1. gaseous HfCl2Br2, name: dibromodichlorohafnium: ωB97M-V without VV10//ωB97X-D3(BJ) (remark: not checked against measurements) mean electronic polarisability at zero frequency 16.2 Å^3
2. gaseous MoO2I2, name: diiododioxomolybdenum: ωB97M-V without VV10//ωB97X-D3(BJ) (remark: not checked against measurements) mean electronic polarisability at zero frequency 17.2 Å^3